Computed values

Within MACE-MPA-0 (machine-learned potential), CoSn₄ (#142) is found to have a volume of 22.6 Å³/atom.

Within HSEsol, a (112̄0) slab of GaAl₃BAs₅ (#160) (film thickness 5.8 Å) is found to have a calculated smallest direct gap of 0.445 eV.

Within PET-OMat-S (machine-learned potential), Ta₄V₄Ga₃Ge (#10) is found to have a shear modulus (Hill average) of 89.06 GPa, a Young's modulus (Hill average) of 229.4 GPa, a highest zone-centre vibration of the computed cell of 399.3 cm⁻¹, an energy of mixing from TaVGa and TaVGe in the Imma structure of -4.346 meV/atom, a Poisson's ratio (Hill average) of 0.288 and a longitudinal speed of sound in a polycrystal of 5.240 km/s.

A neutral Al-on-P antisite (site 2 of 2) in Al3NP2 (P63mc) (48-atom cell) was studied in r2SCAN, where its mean outward shift of the defect site's first shell of neighbours equals 0.160 Å and its largest shift of a host atom equals 0.267 Å.

Within r2SCAN, a neutral O vacancy (site 1 of 3) in YCrO₄F (#12) (28-atom host supercell) is found to have a net spin moment of the cell of 2 μB and a largest spin moment on one atom of 1.434 μB.

Within LDA, a (100) slab of Ag₄Zn₅ (#139) (film thickness 8.2 Å) (remark: doubtful: it includes the strain energy of another functional's geometry) is found to have a surface energy of 1.65 J/m2.

A (010) slab of KCNSe (#14) (film thickness 3.7 Å) was studied in BEEF-vdW (remark: doubtful: it includes the strain energy of another functional's geometry), where its surface energy equals 0.17 J/m2.

Within r2SCAN, a (010) slab of Ag₂In₂GeO₆ (#12) (film thickness 9.5 Å) is found to have an ionization energy of 4.65 eV.

Within HSEsol, Ge replacing Si in CaMnFeSi₂ (#119) (Ge doping level: 10%) (remark: doubtful: the cell isn't fully relaxed) is found to have a density of states within about 0.4 eV of the Fermi level of 0.355 states/eV per atom, a spin polarisation near the Fermi level of -11.30 %, a net spin moment of the cell of 33.82 μB and a largest spin moment on one atom of 3.942 μB.

Bi replacing Ge in a sheet of TaGeTe₄ (1 out of 6) was studied in r2SCAN (remark: doubtful: the cells may differ in a second way, such as a distortion that only some of them made, so their differences needn't come from the stated change), where its substitution energy equals 0.37 eV.

Nb₃Mo₂Co (#123) was studied in HISS, where its density of states within about 0.4 eV of the Fermi level equals 0.552 states/eV per atom.

SrPdAgAs₂ (#129) was studied in PBEsol, where its elastic constant C33 equals 129.1 GPa, its elastic constant C44 equals 37.30 GPa, its Poisson's ratio (Hill average) equals 0.346, its longitudinal speed of sound in a polycrystal equals 4.148 km/s, its transverse speed of sound in a polycrystal equals 2.014 km/s and its elastic Debye temperature equals 246.7 K.

WCo2 (Fd-3m) was studied in PBEsol+DMFT, where its largest lasting moment of a d shell in the paramagnet equals 0.330 μB, its largest instantaneous moment of a d shell equals 1.514 μB and its mass enhancement of the quasiparticles equals 1.431.

A neutral Cu vacancy in a sheet of copper germanate (CuGeO₃) (30-atom host supercell) was studied in PBEsol (remark: not the ground state; doubtful), where its ionization energy equals 6.80 eV.

Within rVV10, Cl replacing O in Sr₂CoO₂Br₂ (#139) (1 out of 10) is found to have a density of states within about 0.4 eV of the Fermi level of 0.328 states/eV per atom, a spin polarisation near the Fermi level of -73.92 %, a net spin moment of the cell of 11.36 μB and a largest spin moment on one atom of 2.010 μB.

S substituting for Se (site 2 of 3) in a sheet of Hf2PtSe3Te3 (1 in 9) was studied in r2SCAN, where its calculated widest gap near the Fermi level equals 0.633 eV and its calculated gap between filled and empty levels equals 0.633 eV.